- HfO2 (space group P21/c), baddeleyite structure, axes a < b < c, β = 100°, in shear on (110) along [001], other stresses relaxed: r²SCAN lowest Christoffel eigenvalue ρv² over all propagation directions at 13.1% shear strain 5.6 GPa
- β-Ga2O3 (space group C2/m), Au on Ga's site, octahedral Ga site, charge +2, no free-carrier scattering, 1e20 defects/cm³, averaged over directions: r2SCAN + T-matrix and Boltzmann transport (remark: this method missed its lab check on dopants that give free carriers) κ_lat at room temperature with the defects modeled as pure mass disorder 15.4 W m-1 K-1
- breakdown of Al(CH3)I2 already adsorbed on molybdenum (111) into AlI2* and CH3*: harmonic transition-state theory on r2SCAN+rVV10//rev-vdW-DF2 (remark: the same calculation in rev-vdW-DF2 missed its lab check on barriers) log10 of the rate constant of the forward reaction in s⁻¹ at 200 °C 6.9, log10 of the rate constant of the forward reaction in s⁻¹ at 300 °C 7.9, log10 of the rate constant of the forward reaction in s⁻¹ at 400 °C 8.6, log₁₀(k_−1/s⁻¹), reverse step, per site with θ = 1 for each reacting adsorbate, T = 300 °C 8.0, base-10 logarithm of the reactive sticking coefficient at 300 °C 0.0
- amorphous Si3N4 with 4.3×10¹⁴ cm⁻² NH2 and 4.3×10¹⁴ cm⁻² NH, MoO2Br2 adsorbed, in-plane cell area 1.16 nm²: transition-state theory on rev-vdW-DF2//r2SCAN+rVV10 (remark: not checked against measurements; one patch of a glass that a learned potential made; the slab has a lower form) Arrhenius activation energy for molecular desorption (250 °C) 1.22 eV, log10(k_des/s⁻¹) for molecular desorption at 150 °C 3.5, log10(k_des/s⁻¹) for molecular desorption at 250 °C 6.3, log10(k_des/s⁻¹) for molecular desorption at 350 °C 8.2, log10(k_des/s⁻¹) for molecular desorption at 450 °C 9.5
- fragmentation of surface-bound SiH3OCH(CH2N(CH3)2)(CH3) into SiH3 and 1-dimethylamino-2-propanolate (dmap) adsorbates on δ-Ni2Si(100) with nickel termination (lattice constants b < a < c), dmap: 1-dimethylamino-2-propoxide: harmonic transition-state theory on optB88-vdW//rev-vdW-DF2 (remark: the same calculation in rev-vdW-DF2 missed its lab check on barriers; it probably has a faster way to split) log10 of the rate constant of the forward reaction in s⁻¹ at 200 °C -4.0, log10 of the rate constant of the forward reaction in s⁻¹ at 300 °C -1.1, log10 of the rate constant of the forward reaction in s⁻¹ at 400 °C 0.9, log₁₀(k_−1/s⁻¹), reverse step, per site with θ = 1 for each reacting adsorbate, T = 300 °C 0.3, base-10 logarithm of the reactive sticking coefficient at 300 °C 0.0
- a-SiO2 with a surface OH coverage of 4.1 per nm², bis(cyclopentadienyl)dimethylhafnium adsorbed on a full inhibitor layer of trimethoxy(propyl)silane (bound by Si(nPr)(OMe)3 + H* → SiC5H13O2* + CH4O; 2.8 per nm²), less one molecule per cell,, in-plane cell area 1.45 nm²: transition-state theory on rev-vdW-DF2//r2SCAN+rVV10 (remark: not checked against measurements; one patch of a glass that a learned potential made; the slab has a lower form; with estimated vibrations) Arrhenius activation energy for molecular desorption (250 °C) 0.60 eV, log10(k_des/s⁻¹) for molecular desorption at 150 °C 10.6, log10(k_des/s⁻¹) for molecular desorption at 250 °C 12.0, log10(k_des/s⁻¹) for molecular desorption at 350 °C 12.9
- diamond (C), monovacancy, overall spin moment 3 μB when the defect charge is -1, 2 μB when it is -2: r²SCAN (remark: such barriers missed their lab check, and real ones can be far lower) Eb (Marcus), electron capture, q = -1 0.01 eV
- intermediate in the aqueous cleavage of the Si-O bond of Si(OSiH3)2(CH3)-OSiH3 (a cluster model of a low-k organosilicate) by H2F3⁻, 3 further explicit waters, etchant at 1 mol/L, associative path; at this point: adduct: B3LYP-D4/C-PCM Si(central)–O(leaving) bond length 1.819 Å, Si–F distance to the incoming group 1.780 Å, ∠(new ligand–central atom–leaving group) 174 degrees
- reaction MnF(g) → Mn(g) + F(g): PBE0-D3(BJ)//ωB97X-D3(BJ) (remark: not checked against measurements) BDE(0 K) 4.74 eV
- reaction TaCl3(OH)⁺(g) → TaCl2(OH)(g) + Cl⁺(g): ωB97M-V//ωB97X-D3(BJ) (remark: not checked against measurements; a ground state's spin is unsure; spin-contaminated) dissociation energy (T = 0 K) 10.41 eV
- a-InGaZnO (In:Ga:Zn = 1:3:6), In atom (neighbours O at 2.06, 2.07, 2.13, 2.28 and 2.62 Å; nearest metal Zn at 3.10 Å; 2.89 Å from the defect) at interstitial H (charge +1; as a hydroxyl; nearest metals Zn at 2.4 Å, Zn at 2.5 Å, Zn at 2.7 Å, Ga at 2.9 Å and In at 2.9 Å): r²SCAN (remark: such values missed their lab check, which had only other elements; a learned potential made the glass; the sign means little, as η is near 1) C_Q (e²qQ/h) of ¹¹⁵In -358 MHz, electric field gradient asymmetry parameter 0.91
- gas-phase DEA reaction NbS2 + e⁻ → NbS⁻ + S: CCSD(T)//ωB97X-D3(BJ) (remark: not checked against measurements; a ground state's spin is unsure) thermochemical threshold at 0 K 3.73 eV
- CH3CH(CH3)CH3(ads) → CH3CH(CH2)CH3(ads) + H(ads) on Al3Sc(111) with mixed Al/Sc termination: RPBE//rev-vdW-DF2 (remark: not checked against measurements) ΔE_rxn (species adsorbed separately) 0.56 eV
- ZnGaInO4 (space group P2/m), complex of substitutional Sn on the Ga site and an interstitial F atom, chemically ordered cations, lowest-energy relaxed structure in each charge state: DD-r2SCAN (remark: not checked against measurements) charge-state +1 relaxation volume, Fermi level pinned to the valence band edge 18.5 Å3, trace of the relaxation volume tensor for q = +1, EF at the CBM 22.2 Å3
- gas-phase reaction Mo(N(CH3)2)4 → Mo(N(CH3)2)3 + N(CH3)2: optB88-vdW//PBE0-D3(BJ) (remark: not checked against measurements) ΔH_rxn at 298 K 311.8 kJ mol⁻¹
- monoclinic Hf0.5Zr0.5O2, space group P21/c, with Ti substituted on 6.25% of the cation sublattice, in-plane lattice fixed to the polar phase's (001) plane at -2% biaxial strain, most stable orientation of this phase, one Hf15Zr15Ti2O64 special quasirandom structure: r2SCAN+rVV10 mean net Bader charge of Ti 2.35 e, mean net Bader charge of Hf 2.71 e, mean net Bader charge of Zr 2.68 e, mean net Bader charge of O -1.34 e
- the reaction Rh(C2H4)2Cp(g) + 10 O2(g) → Rh(s) + 9 CO2(g) + 9/2 H2(g) + 2 H2O(g): CCSD(T) with measured sublimation enthalpies reaction enthalpy at 298 K -44.22 eV
- clean Pt(111), ordered monolayer of the thiol C12H10S (R-SH → RS* + ½ H2, R = biphenyl-4-yl), areal density 3.75 nm⁻², 1-molecule supercell: rev-vdW-DF2 (remark: this kind of calculation missed its lab check; such changes were mostly too negative) ΔΦ -2.00 eV
- bond cleavage in Mo(CO)2* yielding Mo(CO)* and CO* on a hexagonal MoSi2(10-11) surface terminated by Si atoms: RPBE//rev-vdW-DF2 (remark: this method puts whole depositions too far uphill; the surface itself rearranges) ΔE_rxn (species adsorbed separately) 0.31 eV
- a-InGaZnO (In:Ga:Zn = 2:2:1), O atom (bonded to 1 In and 2 Ga at 1.80 to 2.25 Å), sample 3, generated by quenching, no defect introduced: HSE06 on r2SCAN geometries (remark: such values missed their lab check; a learned potential made the glass) ¹⁷O quadrupolar coupling constant C_Q 4.69 MHz
- 4H-SiC (space group P63mc), Sn hopping between interstitial positions, path: the lowest for long-range travel within one plane, charge +2: HSE (remark: a rival form or path lies close; not checked against measurements) ΔP_min, lowest principal value of the transition-state elastic dipole tensor less the orientational average of the ground-state one (P > 0 for expansion) -9.9 eV, intermediate principal component of the activation elastic dipole, saddle point minus orientation-averaged ground state (positive if it expands the crystal) -2.6 eV, largest eigenvalue of ΔPij = Pij(saddle) − ⟨Pij(ground state)⟩ averaged over orientations (positive for lattice expansion) 22.0 eV
- isolated slab with 8 metal-atom layers built from bulk P21/c Hf0.5Zr0.5O2 in the (-101) orientation, layered Hf/Zr ordering, 1 adsorbed HCl per face, 35 Å² surface cell: PBEsol on r2SCAN+rVV10 geometries (remark: not checked against measurements; sensitive to the arrangement of H) absolute vacuum-level difference between the two surfaces 0.00 eV
- Cu2BaAs2 (space group I4/mmm), crystal structure from r2SCAN: GGA-PBEsol vF (Fermi-surface average) 5.67 ×10⁵ m/s
- isolated Ni adatom on H-terminated Si(100)-(2×1) (one H per dimer atom): r2SCAN+rVV10 (remark: this method missed its lab check on barriers; the search for paths was incomplete; the adatom is metastable, as it's lower once it enters or rearranges the surface; it lies within the top layers, so is no ordinary adatom) ΔE_hop, easy direction 1.608 eV, hopping diffusion barrier along the second easiest direction 1.639 eV
- a-Al2O3 with a surface OH coverage of 7.2 per nm², bis(ethylbenzene)molybdenum adsorbed on a full inhibitor layer of bis(dimethylamino)dimethylsilane (bound by SiMe2(NMe2)2 + H* → SiC4H12N* + C2H7N; 1.8 per nm²), less one molecule per cell,, in-plane cell area 1.11 nm²: r2SCAN+rVV10 (remark: not checked against measurements; crowded by its periodic images; one patch of a glass that a learned potential made; the slab has a lower form) molecular adsorption energy, E(surface + molecule) − E(surface) − E(molecule) -1.34 eV
- SrTiO3–LaAlO3 perovskite superlattice with (111) orientation, period of 3 + 1 cation planes, relaxed to zero stress, space group P1, axes apc ≤ bpc ≤ cpc: PBEsol on r2SCAN+rVV10 geometries (remark: this method missed its lab check) ε∞ along a 5.66, ε∞ along b 5.68, optical-frequency dielectric constant for E ∥ c 5.69
- A-type La2O3, substitutional Zn on the La site, overall spin moment 3 μB when the defect charge is +2, 2 μB when it is +1: HSE (remark: the same atoms are lower as another defect; the spin is unsure) ΔQ (+2/+1) 3.61 amu^½ Å, largest atom displacement on changing charge state, +2/+1 0.18 Å
- a-InGaZnO (In:Ga:Zn = 1:1:2), Zn atom (neighbours O at 1.94, 1.99, 2.07 and 2.08 Å; H at 1.86 Å; nearest metal Zn at 2.90 Å; 1.86 Å from the defect) at an O vacancy holding two H (charge +1; as two H on metals; the missing O was bonded to 1 Ga and 2 Zn; nearest metals Ga at 1.9 Å, Zn at 2.0 Å, Zn at 2.2 Å, Zn at 3.2 Å and Ga at 3.3 Å): LAK on r2SCAN geometries (remark: a learned potential made the glass; the structure isn't a minimum in HSE06; the isotropic part lacks core polarization; this form is never the stable one in HSE06) zinc-67 isotropic hyperfine constant -28.7 MHz, ⁶⁷Zn hyperfine principal value (smallest in magnitude) -16.4 MHz, intermediate-magnitude principal component of the zinc-67 hyperfine interaction -31.8 MHz, largest-magnitude principal component of the zinc-67 hyperfine interaction -37.9 MHz
- aqueous cleavage of the Si-N bond of Si(OH)3-NHSiH3 (a cluster model of silicon nitride) by HO2⁻ (keeping its O-O bond), associative pathway, 3 additional explicit waters, etchant concentration 1 mol/L: PBE0-D3(BJ)/SMD//B3LYP-D4 (remark: this method missed its lab check; the change with temperature is unreliable; ωB97M-V's Si-N barriers are far below those from measured etch rates) lg(k/s⁻¹) per bond from Eyring theory at 80 °C and c(etchant) = 1 mol/L 4.8
- AlMe2Cl adsorbed on Ge(100)-(2×1), with one Cl on each dimer atom, coverage 0.78 per nm², intact: r2SCAN+rVV10 (remark: at best metastable, as a reacted form is lower in r2SCAN+rVV10) net charge of the adsorbed species by Bader partitioning 0.04 e, adsorbate-induced shift of the vacuum level -0.21 eV
- YAl3 (space group P63/mmc), Y-rich by 0.2 at.%: PBEsol + transition-state theory with r2SCAN vibrations (remark: the same calculation in r2SCAN missed its lab check on diffusion in compounds; a lower path may exist) activation energy for net-transport (non-tracer) diffusion of Al in the basal plane at 300 °C 2.35 eV, log10 of the mass-transport (not tracer) diffusion coefficient of Al in cm²/s at 100 °C in the basal plane -34.6, log10 of the mass-transport (not tracer) diffusion coefficient of Al in cm²/s at 300 °C in the basal plane -23.5, log10 of the mass-transport (not tracer) diffusion coefficient of Al in cm²/s at 400 °C in the basal plane -20.5
- iron-doped tetragonal ZrO2 (space group P42/nmc) with Fe on 12.5% of its cation sites and compensating vacancies on 3.12% of its O sites, zero pressure, one Zr28Fe4O62 SQS: r²SCAN (remark: not checked against measurements; the tetragonal cell is distorted, and is tetragonal only on average) shortest edge length of the pseudo-cubic unit cell 5.080 Å, bpc (apc ≤ bpc ≤ cpc) 5.117 Å, largest of the three pseudocubic cell lengths 5.166 Å